Br6CuScTl [C2] by r2SCAN+rVV10 -> magnitude of m_s(Cu) with SOC 0.48 Bohr magnetons